{"formula": "amorphous gallium-zinc oxide (2:1 Ga:Zn)", "case": "O vacancy holding one H (charge 0; as H on metal; the missing O was bonded to 2 Ga and 1 Zn; nearest metals Ga at 1.8 Å, Ga at 2.0 Å, Zn at 2.4 Å, Ga at 3.6 Å and Ga at 3.6 Å)", "xc": "r²SCAN", "remark": "not checked against measurements; a learned potential made the glass; it may ionize in a larger cell; this form is never the stable one in HSE06", "overall ESR hyperfine broadening from In, Ga and H nuclei (standard deviation σ) [mT]": 160.9, "standard deviation of the full EPR spectrum due to In, Ga and H hyperfine splittings excluding the largest-contributing nucleus [mT]": 28.4, "fractional spin participation ratio in a supercell of approximately 170 atoms": 0.025}
{"formula": "amorphous multicomponent oxide with In, Ga and Zn cations in a mole ratio of 1:1:4", "case": "O vacancy holding one H (charge 0; as H on metal; the missing O was bonded to 1 In and 2 Zn; nearest metals Zn at 1.8 Å, Zn at 1.9 Å, In at 2.5 Å, Zn at 2.8 Å and In at 3.0 Å)", "xc": "HSE06 on r2SCAN geometries", "remark": "not checked against measurements; a learned potential made the glass; this form is never the stable one in HSE06", "overall ESR hyperfine broadening from In, Ga and H nuclei (standard deviation σ) [mT]": 645.7, "standard deviation of the full EPR spectrum due to In, Ga and H hyperfine splittings excluding the largest-contributing nucleus [mT]": 2.5, "fractional spin participation ratio in a supercell of approximately 160 atoms": 0.025}
{"formula": "amorphous In-Ga-Zn oxide (In:Ga:Zn = 1:3:2)", "case": "O vacancy (charge +1)", "xc": "LAK on r2SCAN geometries", "remark": "not checked against measurements; a learned potential made the glass; such forms are almost never the stable ones; some sites may ionize in a larger cell", "SD of the complete ESR hyperfine pattern from In, Ga and H (36-site average) [mT]": 146.7, "square root of the second central moment of the full In, Ga and H EPR hyperfine pattern, minimum over 36 sites [mT]": 33.5, "second-moment width √M_2 of the whole EPR spectrum from In, Ga and H hyperfine couplings (highest of 36 sites) [mT]": 486.4, "1σ variation in the total rms hyperfine broadening of the ESR spectrum by In, Ga and H nuclei over 36 sites [mT]": 134.0}